a-Al₂O₃ with a surface OH coverage of 7.2 per nm², reaction C6H15Si* + H2 → C6H16Si + H* at a full inhibitor layer of butyl(dimethylamino)dimethylsilane (bound by SiMe2(nBu)(NMe2) + H* → SiC6H15* + C2H7N; 2.7 per nm²), lateral cell area 1.11 nm², under 10 Pa of gas by transition-state theory on ωB97M-V//r²SCAN+rVV10 (remark: r2SCAN+rVV10 missed its lab check on layers' densities and losses; one patch of a glass that a learned potential made; the slab has a lower form; with estimated vibrations) → log10 of the first-order rate constant for reaction of the adsorbed species, in s⁻¹, at 250 °C -11.6
OCH₃-terminated α-cristobalite SiO₂(101) (4.9 OCH₃/nm²), reaction MoCl5 → MoCl4* + Cl* (opening one of the surface's Si-O bonds), lateral cell area 1.63 nm², under 10 Pa of gas by transition-state theory on HSE06-D3(BJ)//r²SCAN+rVV10 (remark: r2SCAN+rVV10 missed its lab check on sticking probabilities; a lower path may exist; with estimated vibrations) → log10 of the first-order rate constant for reaction of the adsorbed species, in s⁻¹, at 250 °C -18.0
clean Ge(100)-p(2×2) with buckled dimers, reaction Si3H8 → SiH2(SiH3)* + SiH3*, lateral cell area 1.28 nm², under 10 Pa of gas by transition-state theory on optB88-vdW//r²SCAN+rVV10 (remark: r2SCAN+rVV10 missed its lab check on sticking probabilities; a lower path may exist; with estimated vibrations) → log10 of the first-order rate constant for reaction of the adsorbed species, in s⁻¹, at 250 °C 4.1
hydrogen-passivated Si₀.₅Ge₀.₅(100)-(2×1) surface with a single H on every dimer atom, reaction Ge-H* + MoF6 → Ge-MoF5* + HF, lateral cell area 1.22 nm², under 10 Pa of gas by transition-state theory on optB88-vdW//r²SCAN+rVV10 (remark: r2SCAN+rVV10 missed its lab check on sticking probabilities; a higher saddle may lie on the way; an electron probably moves on adsorption; one random arrangement of the alloy; the path was followed in a higher electronic state; with estimated vibrations) → log10 of the first-order rate constant for reaction of the adsorbed species, in s⁻¹, at 250 °C -3.3
AlN(0001), with NH2 on three in four of the top Al atoms and NH3 on the rest, carrying the product of N-H* + MoOF4 → N-MoOF3* + HF, reaction MoOF3* + H2 → MoHF3(OH)*, 1.00 nm² cell, gas at 10 Pa by transition-state theory on rev-vdW-DF2//r²SCAN+rVV10 (remark: not checked against measurements; the adsorbed and transition states count from slightly different forms of the surface; the polar slab has an unscreened field; the precursor's own reaction is doubtful; the reference surface relaxed to a lower form; with estimated vibrations) → log10 of the first-order rate constant for reaction of the adsorbed species, in s⁻¹, at 250 °C -6.8
a-HfO₂ with a surface OH coverage of 6.7 per nm², reaction Hf(NMe2)4 → HfC8H24N4(H)* (in which the surface's O-H bond parts, with what it took from the surface in brackets; Hf(NMe2)4 = tetrakis(dimethylamido)hafnium) at a full inhibitor layer of (dimethylamino)dimethyl(3,3,3-trifluoropropyl)silane (bound by SiMe2(C2H4CF3)(NMe2) + H* → SiC5H10F3* + C2H7N; 1.7 per nm²), lateral cell area 1.19 nm², under 10 Pa of gas by transition-state theory on ωB97M-V//r²SCAN+rVV10 (remark: not checked against measurements; one patch of a glass that a learned potential made; with estimated vibrations) → log10 of the first-order rate constant for reaction of the adsorbed species, in s⁻¹, at 250 °C 2.5
bare tungsten(110), reaction Mo(cht)(CO)3 → Mo(cht)(CO)2* + CO* (Mo(cht)(CO)3 = tricarbonyl(cycloheptatriene)molybdenum) at a full inhibitor layer of ethanol (bound by EtOH → C2H5O* + ½ H2; 6.7 per nm²), lateral cell area 1.48 nm², under 10 Pa of gas by transition-state theory on rev-vdW-DF2//r²SCAN+rVV10 (remark: not checked against measurements; a higher saddle may lie on the way; from a constrained structure, not a true saddle; other bonds change too; the inhibitors move aside, over an unknown barrier; the top is only an upper limit; the top may be a constrained point on the way into the layer; with estimated vibrations) → log10 of the first-order rate constant for reaction of the adsorbed species, in s⁻¹, at 250 °C -20.8
wurtzite CoO(0001) with 5.7 bridging OH per nm² (a model of cobalt's native oxide), carrying the product of Ru(dmbd)(CO)3 → Ru(dmbd)(CO)2* + CO, reaction Ru(dmbd)(CO)2* + H2 → Ru(dmbd)(CO)(H2)* + CO, lateral cell area 1.40 nm², under 10 Pa of gas by transition-state theory on rev-vdW-DF2//r²SCAN+rVV10 (remark: not checked against measurements; a higher saddle may lie on the way; a lower path may exist; other bonds change too; the ligand could probably leave far faster unaided; this method nearly closes the oxide's gap; with estimated vibrations) → log10 of the first-order rate constant for reaction of the adsorbed species, in s⁻¹, at 250 °C 2.3
bare copper(111), reaction HfCl4 → HfCl3* + Cl* at a full inhibitor layer of pyridine (bound by pyridine → C5H4N* + ½ H2; 4.7 per nm²), less one molecule per cell,, lateral cell area 1.48 nm², under 10 Pa of gas by transition-state theory on optB88-vdW//r²SCAN+rVV10 (remark: not checked against measurements; from a constrained structure, not a true saddle; the inhibitors move aside, over an unknown barrier; the top may be a constrained point on the way into the layer; with estimated vibrations) → log10 of the first-order rate constant for reaction of the adsorbed species, in s⁻¹, at 250 °C 9.9, log10 of the reverse rate constant in s⁻¹ at 250 °C 12.0
silicon (100)-(2×1) surface in which every dimer carries one OH group and one hydrogen atom (OH always on the same side of the row), reaction O-[C3H9Si]* + HfCl4 → O-HfCl3* + [C3H9Si]Cl at a full inhibitor layer of (dimethylamino)trimethylsilane (bound by SiMe3(NMe2) + H* → SiC3H9* + C2H7N; 3.4 per nm²), less one molecule per cell,, lateral cell area 1.18 nm², under 10 Pa of gas by transition-state theory on optB88-vdW//r²SCAN+rVV10 (remark: not checked against measurements; with estimated vibrations) → log10 of the first-order rate constant for reaction of the adsorbed species, in s⁻¹, at 250 °C -7.1
bare TiN(100), reaction Ru(cymene)(chd) → Ru(chd)* + cymene* (Ru(cymene)(chd) = (1,3-cyclohexadiene)(p-cymene)ruthenium) at a full inhibitor layer of aniline (bound by aniline → C6H6N* + ½ H2; 4.5 per nm²), less one molecule per cell,, 1.78 nm² cell, gas at 10 Pa by transition-state theory on rev-vdW-DF2//r²SCAN+rVV10 (remark: not checked against measurements; from a constrained structure, not a true saddle; its electronic state is in doubt; the inhibitors move aside, over an unknown barrier; with estimated vibrations) → log10 of the first-order rate constant for reaction of the adsorbed species, in s⁻¹, at 250 °C -40.8
a-WO₃ with 4.1 OH/nm² (W native oxide model), reaction Ru(chd)(CO)3 → C9H7O3Ru* + H* (by C-H scission; Ru(chd)(CO)3 = tricarbonyl(1,3-cyclohexadiene)ruthenium), lateral cell area 1.46 nm², under 10 Pa of gas by transition-state theory on optB88-vdW//r²SCAN+rVV10 (remark: r2SCAN+rVV10 missed its lab check on sticking probabilities; a higher saddle may lie on the way; an unconfirmed saddle; an upper limit; one patch of a glass that a learned potential made; with estimated vibrations) → log10 of the first-order rate constant for reaction of the adsorbed species, in s⁻¹, at 250 °C -8.1